Computed values

- H2 Mg1 O4 V1 [P2₁/c]: r²SCAN+D3 mean atomic volume 7.8 Å³/atom
- Cu2BeO3 [Cmc21]: r²SCAN calculated density 5.38 g/cm³, E_hull (compound itself excluded from the hull) 209 meV per atom, cohesive energy 4.65 eV per atom, DOS at the Fermi level 0.42 per eV per atom
- C1 Co3 Sc1 [P6₃/mmc]: r²SCAN total magnetic moment per atom 0.02 μ_B/atom
- Ag2 Ga1 In1 Te4 [I4̄]: r²SCAN formation energy per atom -0.36 eV per atom